{"formula": "amorphous oxide with a metal composition of In:Ga:Zn = 3:1:1", "case": "O atom (bonded to 2 In and 1 Ga; 3.95 Å from the defect) at an O vacancy holding two H (charge +2; as one H on metal and a hydroxyl; the missing O was bonded to 3 In and 1 Ga; nearest metals Ga at 1.7 Å, In at 2.3 Å, In at 2.6 Å, In at 2.9 Å and In at 3.3 Å)", "xc": "DFT-r2SCAN", "remark": "not checked against measurements; a learned potential made the glass; without the cell's charged background, about 0.2 eV higher per unit of positive charge; with the core hole its sign may differ", "initial-state O 1s binding energy relative to the average for oxygen in the defect-free film [eV]": 0.13, "initial-state oxygen 1s core-electron binding energy minus that of the same atom without the defect [eV]": -0.03}
{"formula": "O diffusion toward the bulk at the Al(111) surface", "case": "2.0 O atoms per nm², from the lowest-energy adsorption site to the lowest-energy subsurface site at depth ≤ 2.15 Å", "xc": "r2SCAN+rVV10 on rescaled rev-vdW-DF2 geometries", "overall energy barrier without zero-point correction [eV]": 2.09}
{"formula": "Ni4 cluster on Ta(110)", "case": "lowest-energy structure found, unreacted with the surface", "xc": "r2SCAN+rVV10", "remark": "this method missed its lab check", "energy per atom to break the cluster up completely into isolated adatoms on the surface [eV]": 0.08, "E_(N−1) + E_1 − E_N (adsorbed clusters and isolated adatom) [eV]": 0.11, "ΔE per atom relative to bulk metal [eV]": -0.19, "binding energy per atom relative to free atoms (positive = bound) [eV]": 5.04, "fragmentation energy into adsorbed clusters of 2 and 2 atoms [eV]": 0.18}
{"formula": "4H-SiC", "sg": "P63mc", "case": "W on Si's site, 4H polytype, charge 0, spin 1, on the quasi-cubic site of Si, about C3v symmetry, nucleus: W with 4 C at 2.02 to 2.07 Å, part of the defect and with the most spin", "xc": "PBEsol on HSE06 geometries", "remark": "transition-metal guests' couplings missed their lab check; much of the isotropic part may be the PAW potential's error; the PAW potential made test molecules' isotropic parts too large; the orbital term is left out, and may be large; the isotropic part lacks core polarization", "¹⁸³W Fermi contact coupling a_iso [MHz]": -56.9}
{"formula": "clean (111) facet of Cu", "case": "reaction BuPO3H2 → O2P(OH)Bu* + H* (by O-H scission; BuPO3H2 = butylphosphonic acid), cell footprint 1.48 nm²", "xc": "optB88-vdW//r2SCAN+rVV10", "remark": "not checked against measurements", "reaction energy from the separated reactants to the adsorbed products, with the surface annealed [eV]": -1.32}
{"formula": "(101) face of low cristobalite (SiO2) bearing 4.9 F atoms per nm²", "case": "etch step (*O)3SiF + CHF3(g) → (*O)2SiF2 + *OCHF2 (CHF3 breaking the Si-O back bond), computational cell spanning 1.63 nm² in the surface plane", "xc": "RPBE//r2SCAN+rVV10", "remark": "not checked against measurements", "ΔE_ads prior to reaction (< 0 when bound) [eV]": 0.13, "product energy minus the sum of the isolated reactant energies [eV]": 1.58, "ΔE_rxn (separated reactants → product, best site found) [eV]": 1.36}
{"formula": "gas-phase reaction SiCl2(PH3) → SiCl2 + PH3", "xc": "a collision-limit estimate on PBE0-D3(BJ)", "remark": "not checked against measurements", "log10 of an upper bound on the high-pressure rate constant in s⁻¹ at 200 °C": 11.6, "log10 of an upper bound on the high-pressure rate constant in s⁻¹ at 300 °C": 12.5, "log10 of an upper bound on the high-pressure rate constant in s⁻¹ at 400 °C": 13.1}
{"formula": "Ge(100)-(2×1), with one SH and one H on each dimer, and every SH on the same side of the row", "case": "C atom (in C3H9Si; bonded to 3 H and Si; one of 3 alike) of the adsorbed product of the step S-H* + SiMe3(NMe2) → S-SiMe3* + HNMe2, coverage 0.78 per nm²", "xc": "PBEsol ΔSCF on r2SCAN+rVV10 geometries", "remark": "not checked against measurements; the product may have lower forms", "C 1s core-level shift relative to C bonded to 3 H and one Si in gas-phase SiMe3(NMe2) [eV]": -0.86}
{"formula": "amorphous InGaZnO4 surface at a coverage of 6.9 OH per nm²", "case": "C atom (in C3H9Si; bonded to 3 H and Si; one of 3 alike) of the adsorbed product of the step O-H* + SiMe3(NMe2) → O-SiMe3* + HNMe2, surface coverage 0.86 nm⁻²", "xc": "r2SCAN ΔSCF on r2SCAN+rVV10 geometries", "remark": "not checked against measurements; one small patch, and a learned potential made the glass; the surface is metastable, as it has a lower form; the product may have lower forms", "C 1s core-level shift relative to C bonded to 3 H and one Si in gas-phase SiMe3(NMe2) [eV]": -0.90, "C 1s XPS binding energy shift due to initial-state effects, relative to C attached to 3 H and Si in N-(trimethylsilyl)dimethylamine (TMSDMA) vapor [eV]": -0.03, "final-state contribution to the C 1s core-level shift relative to C bonded to 3 H and Si in gas-phase SiMe3(NMe2) [eV]": -0.87}
{"formula": "non-crystalline Si3N4 with 4.3 surface NH2 and 4.3 surface NH per square nanometer", "case": "reaction benzotriazole → C6H4N3* + H* (by N-H scission, opening one of the surface's Si-N bonds), cell footprint 1.16 nm²", "xc": "r2SCAN+rVV10", "remark": "not checked against measurements; its edge-sharing tetrahedra may be unusually reactive; one patch of a glass that a learned potential made; the slab has a lower form", "reaction energy with the products still adsorbed, referenced to the separated reactants [eV]": -0.82}
{"formula": "an isolated pair of neutral Sb and Cs atoms", "case": "lowest electronic state found, head-on collision, by centre-of-mass energy", "xc": "scalar-relativistic CCSD(T)", "remark": "not checked against measurements", "closest-approach distance at 1000 eV [Å]": 0.749, "closest-approach distance at 3000 eV [Å]": 0.537}
{"formula": "gaseous AlOI", "case": "name: iodooxoaluminium", "xc": "ωB97M-V without VV10//ωB97X-D3(BJ)", "remark": "not checked against measurements", "isotropic static electronic polarizability [Å3]": 9.58}
{"formula": "a free-standing (-101) film of 8 cation layers cut from monoclinic (P21/c) ZrO2", "case": "with 1 HF taken up on each face per 35 Å² cell", "xc": "one-shot HSE06 on r2SCAN+rVV10 orbitals and geometries", "remark": "this method missed its lab check; sensitive to the arrangement of H; the k-mesh can miss a band edge", "bulk-referenced ionization potential (average of the two surfaces) [eV]": 8.35}
{"formula": "first transition state in the aqueous cleavage of the Ge-Ge bond of GeH2(OH)-GeH3 (a cluster model of germanium) by HF", "case": "3 further explicit waters, etchant at 1 mol/L, associative path; at this point: Ge-F forms and 4 H transfers", "xc": "B3LYP-D4/C-PCM", "Ge–Ge distance to the leaving group [Å]": 2.434, "absolute value of the imaginary frequency [1/cm]": 367, "r(Ge–F, forming) [Å]": 2.160, "angle between the forming bond and the leaving-group bond [°]": 84}
{"formula": "amorphous HfO2 with 6.7 OH per nm²", "case": "reaction [C4H9S]* + Hf(NMe2)4 → NMe2* + [C4H9S]Hf(NMe2)3 (Hf(NMe2)4 = tetrakis(dimethylamido)hafnium) at a full inhibitor layer of butanethiol (bound by BuSH + OH* → C4H9S* + H2O; 3.3 per nm²), 1.19 nm² cell, gas at 10 Pa", "xc": "transition-state theory on HSE06-D3(BJ)//r2SCAN+rVV10", "remark": "not checked against measurements; from a constrained structure, not a true saddle; one patch of a glass that a learned potential made; with estimated vibrations", "log10 of the site-normalised net rate (s⁻¹) at 150 °C, parallel reactions not considered": -11.5, "log10 of the site-normalised net rate (s⁻¹) at 250 °C, parallel reactions not considered": -10.8, "log10 of the site-normalised net rate (s⁻¹) at 350 °C, parallel reactions not considered": -10.3}
{"formula": "gaseous HfF2(NMe2)", "case": "name: (dimethylamido)difluorohafnium", "xc": "B2GP-PLYP-D3(BJ)//ωB97X-D3(BJ)", "remark": "not checked against measurements", "IE_v [eV]": 7.02, "AIE [eV]": 6.81, "vertical electron affinity EA_v [eV]": 0.71, "EA_ad [eV]": 0.74, "VDE (anion) [eV]": 0.80}
{"formula": "gas-phase dissociative electron attachment e⁻ + HfPhCl3 → HfPhCl2⁻ + Cl", "xc": "PBE0-D3(BJ)//ωB97X-D3(BJ)", "remark": "not checked against measurements", "thermodynamic threshold (T = 0 K) [eV]": 4.34}
{"formula": "zinc monoxide", "case": "v_Zn–Li_Zn pair, most stable configuration of each charge state", "xc": "DFT-HSE06", "remark": "not checked against measurements", "relaxation volume for q = -2, E_F at the VBM [Å3]": 0.2, "V_rel (q = -2, E_F = CBM) [Å3]": -5.0, "strain derivative of the defect formation energy, dE_f/dε, for biaxial tension in the (001) plane, q = -2, E_F at the VBM [meV/%]": 5, "strain sensitivity of the defect formation energy under [100] uniaxial tensile stress, signed minimum over orientations (q = -2, Fermi level at VBM) [meV/%]": -1, "max. dE_f/dε over orientations (uniaxial stress ∥ [100], tensile ε > 0, q = -2, E_F = E_VBM) [meV/%]": 6}
{"formula": "the gas-phase dissociation RuH⁻ → Ru⁻ + H", "xc": "ωB97M-V//ωB97X-D3(BJ)", "remark": "not checked against measurements; spin-contaminated; an atom's spin-orbit lowering may be too small", "reaction energy for dissociation at 0 K [eV]": 2.45}
{"formula": "the reaction CH2CCH* → CHCCH* + H* on Ru(10-11)", "xc": "harmonic transition-state theory on RPBE//rev-vdW-DF2", "log10 of the forward rate coefficient in s⁻¹ at 200 °C": 10.2, "log10 of the forward rate coefficient in s⁻¹ at 300 °C": 10.8, "log10 of the forward rate coefficient in s⁻¹ at 400 °C": 11.1, "log10 of the reverse reaction rate per site in s⁻¹ at unit coverages and 300 °C": 6.4}
{"formula": "a-Al2O3 with a surface OH coverage of 7.2 per nm²", "case": "reaction O-H* + HfCl4 → O-HfCl3* + HCl at a full inhibitor layer of butylphosphonic acid (bound by BuPO3H2 + OH* → PC4H10O3* + H2O; 5.4 per nm²), 1.11 nm² periodic slab, gas held at 10 Pa", "xc": "transition-state theory on optB88-vdW//r2SCAN+rVV10", "remark": "not checked against measurements; from a constrained structure, not a true saddle; one patch of a glass that a learned potential made; the final products' energy is unknown; the reference layer relaxed to a lower form; the slab has a lower form; with estimated vibrations", "log10 of the site-normalised net rate (s⁻¹) at 150 °C, parallel reactions not considered": -76.4, "log10 of the site-normalised net rate (s⁻¹) at 250 °C, parallel reactions not considered": -61.9, "log10 of the site-normalised net rate (s⁻¹) at 350 °C, parallel reactions not considered": -51.9}
{"formula": "rhombohedral moly disulfide", "case": "point defect Ru_i", "xc": "G0W0@r2SCAN + r2SCAN+rVV10 relaxation energies", "remark": "a lower state may be missing; less sure for a partly filled d or f shell; a charge may not be stable; not converged with the cell's size; not checked against measurements", "(+2/+1) CTL above the VBM [eV]": 0.28, "(−1/−2) CTL above the VBM [eV]": 1.25}
{"formula": "cubic elemental rhodium", "sg": "Fm-3m", "case": "constant hydrostatic P = 8 GPa, tension ∥ [111], other σ_ij relaxed, σ and ε referenced to the state under P alone", "xc": "DFT-r2SCAN", "remark": "run without spin, though a magnetic state lies lower at the highest stress; past the first instability in r2SCAN", "true stress at 25% tensile strain [GPa]": 46.3, "true stress at 27.5% tensile strain [GPa]": 45.3}
{"formula": "isolated neutral Ga–Au atom pair", "case": "lowest-energy state found, zero impact parameter, as a function of c.m. collision energy", "xc": "scalar-relativistic Hartree-Fock", "remark": "not checked against measurements", "closest-approach distance at 1 eV [Å]": 1.951, "closest-approach distance at 3 eV [Å]": 1.837, "closest-approach distance at 10 eV [Å]": 1.638, "closest-approach distance at 30 eV [Å]": 1.415, "closest-approach distance at 100 eV [Å]": 1.153, "closest-approach distance at 300 eV [Å]": 0.909}